With r2SCAN+rVV10, we obtain for the reaction AsH* → As* + H* (decomposition of an adsorbed fragment; the group's H moves to a surface Ge atom that is two bonds from its site) bridging the two atoms of one dimer (Ge and Ge) on otherwise clean Si(001)-2×1, with its top layer of Ge (simulation cell of area 2.36 nm²) a d(H–Ge) of the new bond in the product of 1.54 angstrom.
With r2SCAN+rVV10, we obtain for the reaction SiH2Cl2(g) + Cl* → H* + SiHCl3(g) (exchange with a surface group; the two bonds swap partners) at a surface Ge atom on Ge(111) surface covered with adsorbed chlorine (surface supercell of 1.25 nm²) a d(H-Ge) of the new bond, product of 1.53 angstrom.